Simulation summary

amorphous SiO2 film surface with an areal OH density of 4.1/nm², reaction [CHO2]* + HfCl4 → Cl* + [CHO2]HfCl3 at a full inhibitor layer of HCOOH (bound by HCOOH + OH* → CHO2* + H2O; 4.1 per nm²), 1.45 nm² supercell, gas pressure 10 Pa
functional: transition-state theory on rev-vdW-DF2//r2SCAN+rVV10
remark: not checked against measurements; from a constrained structure, not a true saddle; one patch of a glass that a learned potential made; the slab has a lower form; with estimated vibrations
activation energy of the reaction from the adsorbed state, from the local Arrhenius slope at 250 °C: 1.35 eV
log10(k/s⁻¹) from the adsorbed state at 250 °C: 0.1
log10 of the back-reaction rate constant in s⁻¹ at 250 °C: 3.9
log10 of the reactive sticking coefficient at 250 °C: -8.1

β-Ga2O3 film (C2/m phase, (-201) orientation, free-standing, 6 cation layers), indexed on a 12.2 × 3.0 × 5.8 Å cell, 2×1 cell, with 2 × (O replaced by NH) on each face per 45 Å² cell
functional: LDA on r2SCAN+rVV10 geometries
remark: not checked against measurements
specific surface energy (mean of both faces, relative to the crystal and free NH3 and H2O at 0 K): 1.29 J m⁻²
energy relative to the bulk β (C2/m) phase and free NH3 and H2O at 0 K: 300.3 meV per cation
energy of reaction of the bare film with NH3 to release H2O, per O replaced by NH (exothermic if negative): 0.297 eV

unmodified molybdenum (110), ordered monolayer of the thiol C6H5F9S (R-SH → RS* + ½ H2, R = 1H,1H,2H,2H-perfluorohexyl), 1-molecule cell, 3.58 molecules/nm²
functional: rev-vdW-DF2
remark: this kind of calculation missed its lab check; such changes were mostly too negative
work function change upon coating: 0.09 eV

Pd_6 on α-Al2O3(0001) with 15.3 μ-OH per nm² (hydroxylated surface), lowest-energy isomer identified, without surface reaction
functional: rev-vdW-DF2
remark: the same calculation in r2SCAN+rVV10 missed its lab check; may include a change of the surface itself; a cluster changed between flat and heaped in this method; the flat form may be barely stable, or a saddle; the flat form isn't level
energy released per atom when isolated adatoms aggregate into the cluster (positive if exothermic): 1.10 eV
energy required to detach a single atom from the cluster onto the bare surface as an isolated adatom: 1.52 eV
formation energy per atom relative to the bulk metal: 1.70 eV
per-atom atomization energy of the supported cluster, to free atoms and the bare surface: 2.32 eV
dissociation energy into adsorbed 4-atom and 2-atom clusters: 2.71 eV
dissociation energy into adsorbed 3-atom and 3-atom clusters: 3.07 eV

reaction SiHN(CH3)2* → N(CH3)2* + SiH* on Si/Ti-terminated C54-TiSi2(131) (axes a < b < c)
functional: rev-vdW-DF2
remark: not checked against measurements
energy change of the surface reaction, each species adsorbed on its own: 0.10 eV

one added water molecule (whole or as two hydroxyls) in amorphous In-Ga oxide (In:Ga = 1:2), at a site beside a void where it rests at charge 0 as two hydroxyls, with O bonded to In at 2.20 Å, In at 2.42 Å, In at 2.51 Å, and O bonded to Ga at 1.94 Å, Ga at 2.00 Å
functional: HSE
remark: a learned potential made the glass; not checked against measurements, and a related check on crystals missed; one site in one model
E_2OH − E_molecule: -0.15 eV

amorphous InGaZnO4 quenched at 270 K/ps, In atom (neighbours O at 2.05, 2.10, 2.14, 2.16, 2.41 and 2.60 Å; nearest metal Zn at 2.91 Å; 3.26 Å from the defect) at interstitial H (charge +1; as a hydroxyl; nearest metals Zn at 2.3 Å, In at 2.5 Å, Zn at 2.8 Å, In at 2.9 Å and Zn at 3.1 Å)
functional: r²SCAN
remark: such values missed their lab check, which had only other elements; a learned potential made the glass
¹¹⁵In NQCC (C_Q): -140 MHz
EFG asymmetry parameter η: 0.40

bare W(110) slab, Mo(CO)6 adsorbed on a full inhibitor layer of 1-hexyne (bound by BuCCH → C6H9* + ½ H2; 5.4 per nm²), less one molecule per cell,, 1.48 nm² supercell
functional: optB88-vdW//r2SCAN+rVV10
remark: not checked against measurements; its electronic state is in doubt
molecular adsorption energy, E(surface + molecule) − E(surface) − E(molecule): -0.61 eV

NH adsorbed on the Al/Co termination of CoAl(110)
functional: rev-vdW-DF2
shortest interfacial N–Al bond, adsorbate N to surface Al: 1.85 Å
shortest interfacial N–Co bond, adsorbate N to surface Co: 1.92 Å
adsorbate N–H bond length: 1.02 Å

ion-pair production in the gas phase (e + MoH(CO)2 → CO⁺ + MoH(CO)⁻ + e)
functional: B2GP-PLYP-D3(BJ)//ωB97X-D3(BJ)
remark: not checked against measurements; a ground state's spin is unsure; spin-contaminated
0 K thermochemical limit for the reaction: 15.20 eV

hydroxylated monoclinic HfO2(-111) slab carrying 2.3 terminal OH groups, 2.3 bridging OH groups and 2.3 H2O molecules per square nanometer, band of the O-H stretch of hydrogen-bonded OH2 bonded to Hf (3 modes per cell), cell area 1.3 nm²
functional: rev-vdW-DF2
remark: not checked against measurements
absolute IR intensity A per cell (E-field perpendicular to the surface): 15 km/mol

beta-Si3N4, platinum incorporated on the silicon sublattice, charge -1, spin 1/2, about C1 symmetry, nucleus: Si with 4 N at 1.65 to 1.75 Å, 3.09 Å from the atom with the most spin
functional: HSE
net unpaired spin inside the atomic Voronoi polyhedron: 0.002 electrons
s-projected spin magnetization within the atom's PAW sphere: 0.001 electrons
p-projected spin magnetization within the atom's PAW sphere: 0.001 electrons

solid W(C6H9N2O)2O2 (C6H9N2O has SMILES CC(C)([O-])n1cccn1), molecular crystal, space group Cc, 2 formula units per primitive cell, hypothetical packing copied from the Mo analogue
functional: PBE0-D4//rev-vdW-DF2
remark: the same calculation in rev-vdW-DF2 missed its lab check on differences between like compounds
E_sub (no ZPE or thermal corrections): 158.7 kJ mol⁻¹
estimated sublimation enthalpy ΔH_sub at 298 K (static ΔE_sub − 2RT): 153.8 kJ mol⁻¹
D4 vdW part of the vibrationless sublimation energy: 120.7 kJ mol⁻¹

interfacial Al in the Mo(110)/N-TiN(111) coincidence interface (N-terminated TiN), one impurity atom per 0.98 nm², near-coincidence match of 14:13 surface cells, in-plane rotation 0.8°, misfit accommodated by straining TiN 0.2% and -2.7%
functional: GGA-PBEsol
remark: the same calculation in r2SCAN missed its lab check; an idealized interface, with no sites tried inside the TiN; the fracture surfaces are metastable
ΔW_sep per solute atom (Rice-Wang), solute on the Mo fracture surface, negative for embrittlement: -0.97 eV

gaseous Te2, name: ditellurium
functional: CCSD(T)//ωB97X-D3(BJ)
EA_adiab: 2.16 eV

diamond cubic Si in Fd-3m, B on Si's site next to interstitial C, in its lowest form at each charge
functional: HSE
minimum principal component of the elastic dipole tensor for q = 0 (positive = expansive): -7.8 eV
middle principal value of the elastic dipole tensor Pij at q = 0 (positive = expands the crystal): -3.2 eV
highest principal component of the elastic dipole tensor, P_max (charge state 0, positive for expansion of the host): 7.3 eV

surface step CH3C(C)C(CH3)CHO* + O* → CH3C(C)C(CH3)CO* + OH* on the (10-15) face of ruthenium
functional: rev-vdW-DF2
remark: this method missed its lab check
reaction barrier referenced to the separately adsorbed reactants: 1.88 eV

one added water molecule (whole or as two hydroxyls) in amorphous In-Zn oxide (In:Zn = 1:5), at a site beside a void where it rests at charge 0 as two hydroxyls, with O bonded to Zn at 1.98 Å, Zn at 2.01 Å, In at 2.25 Å, and O bonded to Zn at 1.98 Å, In at 2.24 Å
functional: HSE06 (relaxed in HSE06)
remark: a learned potential made the glass; not checked against measurements, and a related check on crystals missed; one site in one model
E_2OH − E_molecule: -0.85 eV

the gas-phase reaction Sn(iPr)Cl3 → SnHCl3 + propene
functional: PBE0-D3(BJ)
remark: not checked against measurements
reaction enthalpy at 298 K: 135.0 kJ mol⁻¹
ΔS(298 K, 1 bar) for the reaction: 164 J/(mol K)

cubic ScAl3 in Pm-3m, No. 221, 1/2[1-10](111) slip, 2.38 Å between the planes across the cut, both in-plane directions shortened by 2%
functional: LDA on r2SCAN geometries
remark: not checked against measurements
unstable stacking energy, atoms relaxed laterally as well as along the fault normal: 749 mJ/m²

cubic Rh in Fm-3m, No. 225, interstitial argon (Ar_i) diffusion
functional: RPBE + harmonic transition-state theory on rescaled r2SCAN geometries and vibrations
remark: not checked against measurements; the small cell strains the interstitial, raising its energy; the small cell strains the saddle, raising its energy; most of the impurity would be trapped at vacancies, so a measured diffusivity would be lower
common logarithm of the diffusion constant in m² s⁻¹ at 100 °C: -13.3
common logarithm of the diffusion constant in m² s⁻¹ at 400 °C: -10.2
common logarithm of the diffusion constant in m² s⁻¹ at 800 °C: -8.8
activation energy for diffusion from the Arrhenius slope at 400 °C: 0.51 eV
common logarithm of the diffusion frequency factor D₀ in m²/s at 400 °C: -6.4

gaseous ReBr5⁺, doublet, cation of: rhenium pentabromide
functional: B2GP-PLYP-D3(BJ)//ωB97X-D3(BJ)
electronic energy of the quartet relative to the doublet: 0.68 eV

SiO2 on the polar planes of SiC (4H polytype, model 4), C atom (bonded to 1 C at 1.57 Å and 3 Si at 1.92 to 1.95 Å; 1.6 Å from the defect's centre; 1.3 Å into the 4H-SiC from the interface at the Si face (0001) of 4H-SiC) at a C dangling bond (backed by three C, a C on a Si site of the top layer) (charge 0; spin moment 1 μB; 1.1 Å into the 4H-SiC from the interface at the Si face (0001) of 4H-SiC) in a stack
functional: PBEsol ΔSCF on HSE06 geometries
remark: atoms' shifts narrowly missed their lab check; one small model of the interface; the mean of any spin-split line
C 1s core-level shift relative to the same atom in the defect-free structure: 0.14 eV

cubic C in Fd-3m, No. 227, [100] tensile test under a steady hydrostatic tensile preload of 2 GPa, otherwise free to deform, stress and strain zeroed after preloading
functional: r²SCAN
d_min(C–C) at peak stress (neighbor pairs of the unstrained lattice): 1.79 Å
max. C-C interatomic distance at max. stress (zero-strain neighbor list): 1.79 Å

gaseous NiF2, name: nickel difluoride
functional: ωB97M-V without VV10//ωB97X-D3(BJ)
remark: not checked against measurements
α_iso (static, electronic): 3.47 Å^3

the gas-phase dissociation ZrCp(OH)⁺ → ZrCp⁺ + OH
functional: ωB97M-V//ωB97X-D3(BJ)
remark: not checked against measurements
D(0 K): 5.38 eV

SiOₓ (amorphous, x = 1.5, cell formula Si44O66), reaction Si-Si + HF → Si-F + H-Si of one molecule with one Si-Si bond, local geometry of one site picked for a low-lying saddle point: 2.33 Å bond from the attacked Si (bound to 2 O, 2 Si) to the leaving Si (bound to 2 O, 2 Si, angles to the bond 101°, 111° and 122°)
functional: PBE0-D3(BJ) on r2SCAN+rVV10 geometries
remark: not checked against measurements; the glass is a bond-switching model
pre-reactive complex energy relative to the separated reactants (free molecule and empty glass): -0.34 eV

Co(CH2CHCH2)(CO)3 + AlH3 → CoH(CO)3 + AlH2(CH2CHCH2) (gas-phase ligand exchange)
functional: ωB97X-D3(BJ)
reacting Co-C bond length in reactant 1: 1.99 Å
MBO of the reacting Co–C bond in reactant 1: 1.93
Hirshfeld charge of Co in the first reactant: -0.02 e
separation between the Al and H atoms of the second reactant's reacting bond: 1.59 Å
Mayer bond order (MBO) of the reactive Al–H bond in the second reactant: 0.95
q_Hirshfeld(Al) in reactant 2: 0.49 e

bond-breaking step that turns adsorbed C2H5 into adsorbed CH3CH plus hydrogen adatom on Si/Ti-terminated Ti5Si3(0001)
functional: harmonic transition-state theory on r2SCAN+rVV10//rev-vdW-DF2
remark: the same calculation in rev-vdW-DF2 missed its lab check on barriers; run without spin, with rev-vdW-DF2's change with spin added; the program warned about an electronic state; the barrier may be too low, as DFT didn't follow the whole path
log10 of the forward rate coefficient in s⁻¹ at 200 °C: 3.4
log10 of the forward rate coefficient in s⁻¹ at 300 °C: 5.1
log10 of the forward rate coefficient in s⁻¹ at 400 °C: 6.4
log10 of the site-normalized backward rate constant in s⁻¹ at unit coverages, 300 °C: -2.7

gaseous Mo(C4H6)(CO)4, name: (butadiene)tetracarbonylmolybdenum
functional: B2GP-PLYP-D3(BJ)//ωB97X-D3(BJ)
remark: not checked against measurements
VIE: 7.81 eV
adiabatic ionization potential: 7.61 eV
EA (vertical): 0.43 eV
EA_ad (rearranged anion structure): 0.96 eV
VDE of the anion after isomerisation: 1.86 eV

polar o-ZrO2 with 6.25% of the cations replaced by La, placed by filling adjacent cation planes normal to its b axis in turn, and 1.56% of the O sites vacant for compensation, no applied stress or strain, modeled with a Zr30La2O63 cell
functional: DFT-LDA
remark: not checked against measurements
average high-frequency dielectric constant ε∞: 5.45

cubic AlRu in Pm-3m, No. 221, silicon on an aluminum site at an antiphase domain boundary lying on (112), R = 1/2[11-1], after in-plane sliding away from the ideal structure
functional: r²SCAN
remark: not checked against measurements
segregation energy at the site closest to the fault plane (negative = bound): 0.263 eV
segregation energy at the lowest-energy site near the fault (negative = bound): 0.209 eV